DFT results

Crystal, System, Theory, Surface energy [J/m²]
m-hafnium oxide, "(010) facet, slab thickness = 5.2 Å", PBEsol, 2.69